First-principles data

r2SCAN predicts that SrCaAg4 [Imm2] has a plasma energy ħω_p of 4.76 eV, an rms Fermi velocity ⟨v_F²⟩^(1/2) of 7.64 ×10⁵ m/s, a ρλ of 17.2 ×10⁻¹⁶ Ω m², a minimum plasma energy ħω_p of 4.25 eV, a largest principal value of ω$_{p}$ of 5.30 eV and a resistivity–mean free path product along the best axis of 14.0 ×10⁻¹⁶ Ω m².
r2SCAN gives Ra$_{2}$VS$_{4}$ [P2$_{1}$/m] (remark: With all its spins parallel, the crystal lies 25 meV per spin above this order in r2SCAN+rVV10, which is far more than in the model. So its spins don't follow the model, and none of these values can be relied on) a mean V spin moment together with the spin it induces in its surroundings of 1 μ_B.
r2SCAN+rVV10 predicts that C12H11CuIN3S2 [P-1] has a mean Bader atomic volume of copper of 13.7 Å3, a mean Bader atomic volume of carbon of 10.7 Å3, a mean Bader atomic volume of nitrogen of 16.5 Å3, a mean Bader atomic volume of hydrogen of 6.5 Å3, a mean Bader atomic volume of sulfur of 25.2 Å3 and a mean Bader atomic volume of iodine of 50.5 Å3.
r2SCAN shifted to the HSE06 gap gives K2Mg3O4 [C2/c] a refractive index n (λ → ∞) of 1.63, an ε$_{∞}$ of 2.66, an index of refraction n for 589 nm light of 1.66, a long-wavelength birefringence of 0.006, a Δn at 589 nm of 0.006 and an Abbe no. of 38.
r2SCAN+rVV10 gives La$_{4}$GeBiSe$_{2}$ [P2/m] a mean Bader charge on lanthanum atoms of 1.58 e, a mean Bader charge on germanium atoms of -1.89 e, a mean Bader charge on bismuth atoms of -1.57 e and a mean Bader charge on selenium atoms of -1.43 e.
r2SCAN predicts that SrPt$_{2}$ZnIn [I$\bar{4}$m2] has a number of electrons in occupied 5p states per In atom of 2.4 and a DOS-weighted average of E − E$_{F}$ over occupied In 5p states of -3.51 eV.
r2SCAN+U gives RaGdMn2O5 [P4/mmm] a total DOS at the Fermi energy calculated with SOC of 0.09 per eV per atom.
r2SCAN predicts that Y$_{5}$ScRu$_{6}$ [Immm] has a plasma energy ħω_p of 6.07 eV, an rms Fermi velocity ⟨v_F²⟩^(1/2) of 6.65 ×10⁵ m/s, a ρλ of 9.45 ×10⁻¹⁶ Ω m², a minimum plasma energy ħω_p of 5.72 eV, a largest principal value of ω$_{p}$ of 6.48 eV and a resistivity–mean free path product along the best axis of 8.40 ×10⁻¹⁶ Ω m².
r2SCAN predicts that Co$_{4}$RuGa$_{5}$ [P4/mmm] has a 11 component of the elastic stiffness tensor in Voigt notation of 274 GPa, a 12 component of the elastic stiffness tensor in Voigt notation of 122 GPa, a 13 component of the elastic stiffness tensor in Voigt notation of 131 GPa, a 33 component of the elastic stiffness tensor in Voigt notation of 301 GPa, a 44 component of the elastic stiffness tensor in Voigt notation of 116 GPa and a 66 component of the elastic stiffness tensor in Voigt notation of 119 GPa.
r2SCAN predicts that ScPt$_{2}$Cu [Pmmm] has a lightness (L*) of 79, a colour parameter a* of 1, a CIE b* of 6 and a chroma (C*$_{ab}$) of 6.
r2SCAN predicts that Y6GeP2S3 [C2/m] has an ε$_{1}$ at 633 nm of 4.3 and an ε″(633 nm) of 6.1.
r2SCAN+rVV10 predicts that C$_{22}$H$_{18}$Cl$_{2}$N$_{2}$Pd [P$\bar{1}$] has a CBM effective mass of 14.00 m_e.